First-principles data

Compound & Space group & System & Functional & Remark & Result \\
\hline
ZrSeTe & - & neutral Te vacancy in a sheet, 36-atom cell & SOGGA & - & E_vac − EF 4.8 eV \\
PdBr3 & No. 12 & 2D slab, number of layers: 3 & HSE06+D3(BJ) & doubtful: the cells may differ in a second way, such as a distortion that only some of them made, so their differences needn't come from the stated change & near-Fermi-level density of states (DOS, window half-width ≈ 0.2 eV) 0.530 states/eV per atom \\
Sr2Ir4InGe3 & No. 115 & neutral iridium-site vacancy (V_Ir) (site 2 of 3), supercell size: 30 atoms & optB88-vdW & - & near-Fermi-level density of states (DOS, window half-width ≈ 0.4 eV) 0.474 states/eV per atom \\
TiMn2Al & No. 225 & (110) surface, slab thickness = 4.2 Å & PBEsol & doubtful & E_vac − EF 4.3 eV \\
MnTiF6 & Fm-3m & (001) surface, 15.8 Å film & HISS & - & electron affinity 4.4 eV \\
ScAg8Zn2 & - & (110) slab, ~8 Å thick, indexed on the ordered crystal's axes, outermost Ag replaced by Au & r2SCAN & - & near-Fermi-level density of states (DOS, window half-width ≈ 0.2 eV) 0.388 states/eV per atom \\
CoC6N6H8O2 & C2/m & - & r2SCAN+rVV10 & - & maximum atom-resolved spin moment 2.662 μ_B \\
Ge4Te3Se & No. 166 & - & PET-OMAD-S (machine-learned potential) & doubtful: it includes the strain energy of another functional's geometry & formation energy referenced to the R-3m phases of GeTe and GeSe 5.663 meV atom⁻¹ \\
NbWMo2Te8 & No. 187 & - & r2SCAN & - & near-Fermi-level density of states (DOS, window half-width ≈ 0.4 eV) 0.300 states/eV per atom \\
Cs2NaVO4 & No. 11 & (010) surface, slab thickness = 12.3 Å & HSE03+SOC & - & calculated band gap 4.8 eV \\
MgMnGe & No. 129 & (100) surface, slab thickness = 5.7 Å & r2SCAN & - & near-Fermi-level density of states (DOS, window half-width ≈ 0.2 eV) 0.537 states/eV per atom; spin polarisation near the Fermi level -13.71 %; maximum atom-resolved spin moment 3.473 μ_B \\
CsTlO2 & No. 166 & (11-20) surface, slab thickness = 7.1 Å & HSE06 & - & surface energy γ 0.1 J/m2 \\
KAg3Cl6 & No. 65 & - & r2SCAN & - & calculated band gap 0.0 eV \\
YCu3O4 & No. 223 & phosphorus replacing oxygen (P_O), 1-in-16 replacement & AM05 & - & near-Fermi-level density of states (DOS, window half-width ≈ 0.4 eV) 0.394 states/eV per atom \\
AgGe2As3 & No. 9 & - & PBEsol & - & arithmetic mean of the Voigt and Reuss shear moduli 25.00 GPa; polycrystalline Young's modulus (Hill) 66.44 GPa; Poisson's ratio from the Hill-averaged bulk and shear moduli 0.329; speed of sound (longitudinal, polycrystalline) 4.186 km/s; vt (polycrystal) 2.113 km/s; Debye temperature ΘD from the average sound velocity 245.8 K \\
In3Ga2As4Sb & No. 8 & - & HSE06 & - & formation energy per atom -0.3 eV/atom \\
Ag3CuAl2 & No. 156 & gallium replacing aluminum (Ga_Al) (site 2 of 2), 1-in-8 replacement & LDA & doubtful: it includes the strain energy of another functional's geometry & energy of substitution 0.1 eV \\
Be3CuS4 & No. 215 & - & HSE06 & - & calculated band gap 0.0 eV \\
ScRh2Si & I4/mmm & (100) surface, 4.1 Å film & HSE06 & doubtful: it includes the strain energy of another functional's geometry & surface energy γ 1.5 J/m2 \\
CdAl4P4S & No. 8 & - & r2SCAN & doubtful & effective mass of electrons 0.35 m_0 \\
Y6NiSn2 & P-62m & neutral Y vacancy (14-fold site), 27-atom cell, from the pure elements & HSE06 & doubtful: it includes the strain energy of another functional's geometry & formation enthalpy 1.6 eV \\
HfNiZn11 & No. 2 & neutral interstitial oxygen (O_i), supercell size: 26 atoms & HSE06 & - & near-Fermi-level density of states (DOS, window half-width ≈ 0.4 eV) 0.231 states/eV per atom \\
SnGeSe2 & - & bromine replacing selenium (Br_Se) (next to 2 Ge and 1 Sn) in a sheet, 1-in-16 replacement & r2SCAN & doubtful: it relaxed to a cell whose proportions differ from the given one's by over 8% & E_vac − EF 3.9 eV \\
NbRu2NiAl2 & No. 38 & (010) surface, slab thickness = 4.2 Å & LDA & doubtful: it includes the strain energy of another functional's geometry & surface energy γ 2.4 J/m2 \\
Ga4P2SbAs & Pm & - & BEEF-vdW & - & volume per atom 24 Å^3/atom \\
cadmium indate (CdIn2O4) & No. 141 & thallium replacing cadmium (Tl_Cd), 1-in-4 replacement & HSE06 & - & calculated widest band gap in the vicinity of the Fermi level 1.413 eV; calculated HOMO-LUMO gap 0.000 eV \\
SnAsSe3 & P63mc & sheet, 3 layers & MS-PBEl & - & calculated band gap 0.0 eV \\
chalcopyrite silver indium telluride & - & cadmium replacing silver (Cd_Ag), 1-in-8 replacement & r2SCAN & - & energy of substitution 0.3 eV \\
C15 HfFe2 & - & - & r2SCAN+SOC & - & near-Fermi-level density of states (DOS, window half-width ≈ 0.4 eV) 0.476 states/eV per atom; maximum atom-resolved spin moment 2.393 μ_B; magnitude of the largest atomic orbital magnetic moment 0.048 μ_B \\
Sc6ZnIn & No. 123 & cadmium replacing zinc (Cd_Zn), 1-in-4 replacement & r2SCAN & - & near-Fermi-level density of states (DOS, window half-width ≈ 0.4 eV) 1.335 states/eV per atom \\
CdZn2STe2 & No. 21 & - & HSE06 & - & calculated widest band gap in the vicinity of the Fermi level 0.641 eV; calculated HOMO-LUMO gap 0.641 eV \\
Sc4GaC2Sb & No. 187 & neutral antimony-site vacancy (V_Sb), relative to the pure elements, supercell of 32 atoms & rev-vdW-DF2 & doubtful: it includes the strain energy of another functional's geometry & formation enthalpy 1.6 eV \\